According to HSE06, the complex formed by an interstitial H atom and a W-for-Hf substitution in ordered Hf$_{0.5}$Zr$_{0.5}$O$_{2}$ (Pc, no. 7) (polar orthorhombic phase, Hf and Zr in alternate (001) planes, charge -2, spin 1/2, about C1 symmetry, nucleus: Zr with 7 O at 2.05 to 2.22 Å, 3.44 Å from the atom with the most spin) (remark: hardly checked against measurements for such a metal; the isotropic part lacks core polarization) has a ⁹¹Zr dipolar hyperfine term T (A∥ = a$_{iso}$ + 2T) of -0.56 MHz.
At the DD-r2SCAN + one-dimensional multiphonon theory with HSE06 coupling level, a Co-for-Al substitution in rhombohedral LaAlO$_{3}$ (R$\bar{3}$c, no. 167) (total magnetization (μB): 2 for q = 0, 3 for q = -1, metastable minimum for q = 0) (remark: a lower electronic state was found; from an extrapolated curve; other routes probably dominate; such values missed their lab check badly, and real capture can be far faster) shows a direct MPE hole capture cross section at 300 K (initial charge -1) of 8.5e-18 cm².
At the r2SCAN+rVV10 level, a surface Zr atom (bonded to 6 O, and to N of the adsorbate; 1.4 Å below the adsorbate-free surface's top heavy atom; one of 2 alike) beside intact adsorbed N2H4 on bare, unpassivated ($\bar{1}$11) surface of the monoclinic polymorph of ZrO$_{2}$ (surface coverage 0.75 nm⁻²) shows a minimum bond distance r$_{min}$(Zr–O) of 2.06 Å, a d$_{max}$(Zr–O) of 2.17 Å and a Zr–N bond length to the adsorbate of 2.53 Å.
At the binary-encounter-Bethe (BEB) theory on G0W0 levels//ωB97X-D3(BJ) level, gaseous VO(OiPr)2 (name: diisopropoxooxovanadium) (remark: not checked against measurements) shows a total electron-impact ionization cross section at 10 eV of 0.0601 Å², a total electron-impact ionization cross section at 12 eV of 0.536 Å², a total electron-impact ionization cross section at 15 eV of 2.77 Å², a total electron-impact ionization cross section at 20 eV of 8.31 Å², a total electron-impact ionization cross section at 30 eV of 16.6 Å² and a total electron-impact ionization cross section at 50 eV of 23.8 Å².
According to transition-state theory with Eckart tunneling on CCSD(T)//ωB97X-D3(BJ), the gas-phase abstraction Ti(CH3)Cl3 + SiH3 → Ti(CH3)Cl2 + SiH3Cl (remark: not checked against measurements; overstated, as the saddle lies below the reactants; its basis overbinds saddles with such heavy atoms, so the barrier is probably too low) has a base-10 logarithm of the limiting high-pressure rate constant k$_{∞}$ in cm³ molecule⁻¹ s⁻¹ at 100 °C of -14.2, a base-10 logarithm of the limiting high-pressure rate constant k$_{∞}$ in cm³ molecule⁻¹ s⁻¹ at 200 °C of -14.1, a base-10 logarithm of the limiting high-pressure rate constant k$_{∞}$ in cm³ molecule⁻¹ s⁻¹ at 300 °C of -14.0 and a base-10 logarithm of the limiting high-pressure rate constant k$_{∞}$ in cm³ molecule⁻¹ s⁻¹ at 400 °C of -13.9.
According to PBEsol, Si diffusion along the Σ19 (116)[1-10] symmetric tilt grain boundary in bcc Mo (remark: the same calculation in r2SCAN missed its lab check; may depend on the cell's width) has a Si_Mo–V_Mo pair migration barrier along [33$\bar{1}$] of 3.06 eV and a Si interstitial/interstitialcy migration energy, [33$\bar{1}$] direction of 3.56 eV.
According to RPBE//rev-vdW-DF2, the reaction Ti(N(CH3)2)2Cl2* + SiI3* → Ti(N(CH3)2)2Cl* + SiClI3* on Si/Ti-terminated Ti5Si3(0001) (remark: this method puts whole depositions too far uphill; the program warned about an electronic state; an adsorbed state has a lower form, perhaps behind a barrier; a pose with a barely broken bond is lower) has a ΔE$_{rxn}$ (species adsorbed separately) of 1.75 eV.
According to ωB97M-V/SMD//B3LYP-D4, the breaking of the Al-O bond in a cluster model of Al$_{2}$O$_{3}$, Al(OH)$_{2}$(H$_{2}$O)-OAl(OH)$_{2}$(H$_{2}$O), by aqueous H$_{2}$O$_{2}$ along a pathway that preserves the latter's O-O bond (3 additional explicit H₂O, etchant at 1 mol L⁻¹, path starting with binding of the new group at the metal center) (remark: this method missed its lab check; the metal has fewer neighbors than in many solids, so may react far more easily than its film; the metal may hold too few waters; ωB97M-V's barriers on metals are below measured ones; forms with a further bridge, which can be much lower, were left out) has a gas-phase ΔE$_{el}$ part of the activation Gibbs energy at 25 °C of 36.5 kJ mol⁻¹, a continuum solvation correction ΔΔG_solv to the free-energy barrier at 25 °C of 10.4 kJ mol⁻¹, a ZPE contribution to ΔG‡ at 25 °C of -2.6 kJ mol⁻¹ and a ΔH‡_thermal (25 °C, excl. ZPE) of -4.8 kJ mol⁻¹.
At the r2SCAN on HSE06 geometries level, the complex formed by a Sc-for-Hf substitution and a F-for-O substitution in m-HfO$_{2}$ (charge -1, spin 1/2, on the O site with 3 Hf at a mean 2.08 Å, about C1 symmetry, nucleus: Hf with 7 O at 2.04 to 2.26 Å, 5.67 Å from the atom with the most spin) shows a net unpaired spin inside the atomic Voronoi polyhedron of 0.013 electrons.
According to HSE06, a vanadium-for-Ti substitution in anatase TiO$_{2}$ (I4$_{1}$/amd, no. 141) (charge 0, spin 1/2, about Cs symmetry, nucleus: O with 2 Ti at 1.91 to 1.96 Å and 1 V at 2.00 Å, 2.0 Å from the atom with the most spin) has a p-orbital spin population in the atom's PAW sphere of -0.007 electrons.
At the HSE06 level, Si on W's site beside a vacancy of S in free-standing monolayer 2H-WS2 (remark: such values missed their lab check) shows a (2-/-) double acceptor level above the valence band of 2.72 eV, a (2-/-) double acceptor level below the conduction band of -0.36 eV and a vacuum-referenced (-1/-2) charge transition level of -3.40 eV.
At the HSE06 on r2SCAN geometries level, diamond (Fd-3m) with Sn on 3.12% of the C sites (5.5×10²¹ cm⁻³) (periodic array of neutral dopants, at the undoped r2SCAN lattice, no spin-orbit coupling) (remark: not checked against measurements) shows a free carriers per dopant in the host bands of 0.00 and a calculated undoped host band gap of 5.296 eV.
According to r2SCAN, the complex formed by a N vacancy and an Y-for-Al substitution in wurtzite AlN (P6$_{3}$mc, no. 186) (charge +3, atom: Y with 4 N at 2.14 to 2.83 Å, part of the defect) has a net Bader charge on Y in the ground state of 1.92 e.
At the PBEsol on HSE06 geometries level, a Li-for-Mg substitution in periclase (MgO) (charge 0, spin 1/2, about C4v symmetry, nucleus: Mg with 6 O at 2.01 to 2.21 Å, 2.21 Å from the atom with the most spin) (remark: HSE06, which gave the structure, may spread the hole too far; the isotropic part lacks core polarization) shows an A$_{iso}$(²⁵Mg) of 2.24 MHz and an anisotropic ²⁵Mg hyperfine coupling constant b (A∥ = a + 2b) of -0.36 MHz.
At the HSE06 on r2SCAN geometries level, an O atom (neighbours Ga at 1.89 Å (which has 4 O), Ga at 1.97 Å (4 O), Ga at 2.02 Å (4 O); 2.01 Å from the defect) at an O vacancy (charge +1; the missing O was bonded to 3 Ga; nearest metals Ga at 1.9 Å, Ga at 2.2 Å, Ga at 3.1 Å, Ga at 3.1 Å and Ga at 3.2 Å) in amorphous Ga$_{2}$O$_{3}$ (a-Ga$_{2}$O$_{3}$) (remark: not checked against measurements; a learned potential made the glass; this form is never the stable one in HSE06) shows an oxygen-17 isotropic hyperfine coupling (HFC) of -106 MHz, a ¹⁷O hyperfine tensor eigenvalue closest to zero of -91.0 MHz, an intermediate-magnitude ¹⁷O A-tensor principal component of -91.0 MHz and an oxygen-17 principal hyperfine parameter A of largest magnitude of -136 MHz.
According to r2SCAN molecular dynamics, one impact of a neutral 25 eV Xe atom on initially bare Si(100), with buckled dimers (p(2×2)), after adding 10.2 Cl per nm² (incident along the normal, on a line that passes 1.55 Å from Cl 0.7 Å below the top and 1.81 Å from Cl 1.9 Å below the top, slab at 0 K, depths below the host's highest atom, negative above it) (remark: one trajectory, not a mean) has a projectile depth d(t = 1.3 fs) of -3.10 Å, a projectile depth d(t = 11.6 fs) of -2.48 Å, a projectile depth d(t = 22.3 fs) of -1.83 Å, a projectile depth d(t = 33.3 fs) of -1.18 Å, a projectile depth d(t = 44.9 fs) of -0.54 Å and a projectile depth d(t = 57.9 fs) of 0.09 Å.
At the PBE0-D3(BJ)/SMD//B3LYP-D4 with 12 explicit outer waters level, the aqueous equilibrium [Hf(OH)2(H2O)6]²⁺ + C10H16N2O8 ⇌ [Hf(C10H14N2O8)(H2O)2]²⁺ + 6 H2O (ligand, in any protonation state: ethylenediaminetetraacetate) (remark: not checked against measurements, and ωB97M-V/SMD's mean absolute error on binding constants is 2.5 log units) shows a log K at 25 °C of 20.0.
At the r2SCAN level, N-decorated O vacancy near the interface of amorphous Al$_{2}$O$_{3}$ on amorphous InGaZn$_{4}$O$_{7}$ (depth in a-InGaZn$_{4}$O$_{7}$ = 6.4 Å, relative to interface 1) (remark: one site in one model; a metastable level in HSE06; the glass itself may hold the carrier; the passivant doesn't stay bonded at the defect; a nearby site is lower; a lower state of another sort isn't counted; includes a wider rearrangement of the stack; the same calculation in HSE06 missed its lab check) shows a +5/+4 CTL referenced to the VBM of amorphous InGaZn$_{4}$O$_{7}$ of 0.56 eV.
At the HSE06 ΔSCF on r2SCAN geometries level, antisite Se on the Zn sublattice in cubic ZnSe (charge 0, atom: Zn with 4 Se at 2.37 to 2.49 Å, 4.7 Å from the defect) (remark: such values missed their lab check, which had only other elements) shows a Zn 2p core-level binding energy shift from the defect-free crystal of -0.26 eV.
According to DD-PBE0 on HSE06 geometries, the complex formed by antisite B on the N sublattice and an Al-for-B substitution in hexagonal BN (at the measured lattice, charge -1, spin 1/2, about Cs symmetry, nucleus: N with 2 B at 1.41 Å and 1 Al at 1.77 Å, 3.13 Å from the atom with the most spin, mean of 2 alike) has an isotropic ¹⁴N hfcc of 5.22 MHz, a ¹⁴N dipolar HFCC A$_{dip}$ (A∥ = A$_{iso}$ + 2A_dip) of 0.97 MHz, a ¹⁴N nuclear quadrupole coupling constant of -1.91 MHz and a net unpaired spin inside the atomic Voronoi polyhedron of 0.016 electrons.
According to r2SCAN+rVV10, polar orthorhombic (Pca21) HfO2 with Ca on 6.25% of the cation sites and compensating vacancies on 3.12% of the O sites ((111) film at +2% biaxial strain, one quasi-random Hf30Ca2O62 cell, uniform polarization reversal with the polar and spacer layers swapping roles) has an anion switching displacement relative to the cations (mean) of 0.439 Å and an effective charge of an anion over its travel of -1.95 e.
At the r2SCAN ΔSCF level, Na on Zn's site next to a vacancy of Zn in zinc-blende ZnS (F-43m) (charge -1, atom: Na with 5 S at 2.61 to 2.89 Å and 2 Zn at 2.97 Å, part of the defect) (remark: such values missed their lab check, which had only other elements) shows a ΔE$_{B}$(Na 1s) relative to Na_Zn (q = -1) of 0.89 eV, a Na 1s initial-state CLS vs. Na_Zn (q = -1) of 0.75 eV and a final-state contribution to the Na 1s core-level shift relative to Na on the Zn site in charge state -1 of 0.14 eV.
At the RPBE//rev-vdW-DF2 level, dissociation of adsorbed Rh(CH$_{2}$CHCHCH) into Rh* and CH$_{2}$CHCHCH* on Rh(100) (remark: this method puts whole depositions too far uphill) shows a ΔE$_{rxn}$ (species adsorbed separately) of -0.01 eV.
At the optB88-vdW//rev-vdW-DF2 level, SiH$_{3}$CH$_{3}$ adsorbed on silicon-terminated IrSi(011) (lattice axes b < a < c) with a precoverage of 7.6 Si per nm² (supercell area of 1.57 nm²) (remark: the same calculation in rev-vdW-DF2 missed its lab check on clean surfaces; it may split as it lands) shows a change in adsorbate binding energy from the clean surface (positive = weakened, negative = strengthened) of -0.04 eV.